{"formula": "CaAu10Al2", "sg": "Fmmm", "xc": "r²SCAN", "DOS at the Fermi level [per eV per atom]": 0.28}
{"formula": "Ni8SiB2", "sg": "C2/m", "xc": "r²SCAN", "DOS at the Fermi level [per eV per atom]": 0.56}
{"formula": "Pt3Au5", "sg": "P2/m", "xc": "r²SCAN", "DOS at the Fermi level [per eV per atom]": 0.39}
{"formula": "La2Cu3ZnAl4", "sg": "P-4m2", "xc": "r²SCAN", "DOS at the Fermi level [per eV per atom]": 0.52}
{"formula": "ZrMnAl", "sg": "Imma", "xc": "r²SCAN", "DOS at the Fermi level [per eV per atom]": 0.68}
{"formula": "La3Rh7Zn2", "sg": "R-3m", "xc": "r²SCAN", "DOS at the Fermi level [per eV per atom]": 0.45}
{"formula": "La3Rh8In", "sg": "R3m", "xc": "r²SCAN", "DOS at the Fermi level [per eV per atom]": 0.95}
{"formula": "Sc6Si2Te3Se", "sg": "C2/m", "xc": "r²SCAN", "DOS at the Fermi level [per eV per atom]": 0.41}
{"formula": "Pd4SnSe8", "sg": "F-43m", "xc": "r²SCAN", "DOS at the Fermi level [per eV per atom]": 0.75}
{"formula": "Sc2HfN2", "sg": "R-3m", "xc": "r²SCAN", "DOS at the Fermi level [per eV per atom]": 0.37}
{"formula": "NbVCAs", "sg": "P63mc", "xc": "r²SCAN", "DOS at the Fermi level [per eV per atom]": 0.45}
{"formula": "W2FePt", "sg": "P4/mmm", "xc": "r²SCAN", "DOS at the Fermi level [per eV per atom]": 0.47}
{"formula": "BaScTe3", "sg": "Pnma", "xc": "r²SCAN+rVV10", "DOS at the Fermi level [per eV per atom]": 0.46}
{"formula": "La4MgPd15", "sg": "P4/mmm", "xc": "r²SCAN", "DOS at the Fermi level [per eV per atom]": 0.45}
{"formula": "TiCuZnGa", "sg": "Pmmm", "xc": "r²SCAN", "DOS at the Fermi level [per eV per atom]": 0.57}
{"formula": "Sc3TiCu4", "sg": "P4/mmm", "xc": "r²SCAN", "DOS at the Fermi level [per eV per atom]": 0.61}